PBEsol on HSE06 geometries predicts that magnesium at the hafnium position neighboring tungsten at the hafnium position in ordered Hf$_{0.5}$Zr$_{0.5}$O$_{2}$ [No. 7] (polar orthorhombic phase, Hf and Zr in alternate (001) planes, charge +1, spin 1/2, about C1 symmetry, nucleus: O with 1 Mg at 2.10 Å, 1 Hf at 2.28 Å and 1 Zr at 2.28 Å, with the most spin) has an isotropic ¹⁷O hyperfine coupling a of -26.0 MHz, an axial ¹⁷O hyperfine coupling b (A∥ = a + 2b) of -96.2 MHz, a quadrupole coupling eQVzz/h of ¹⁷O of -10.3 MHz and a net spin on the atom (in its Voronoi cell) of 0.658 electrons.